Calculated properties

Within CCSD(T)//ωB97X-D3(BJ), the gas-phase dissociative ionization e⁻ + Si(nPr)(OMe)3 → Si(OMe)3 + nPr⁺ (rearranged) + 2 e⁻ (remark: not checked against measurements) is found to have a thermochemical threshold at 0 K of 11.32 eV.

Within B2GP-PLYP-D3(BJ)//ωB97X-D3(BJ), the gas-phase dissociative ionization e⁻ + CoCp(CO)(OH2) → Co(CO)(OH2) + Cp⁺ + 2 e⁻ (remark: not checked against measurements; a ground state's spin is unsure; spin-contaminated; an electronic state is unsure) is found to have a thermochemical threshold at 0 K of 11.28 eV.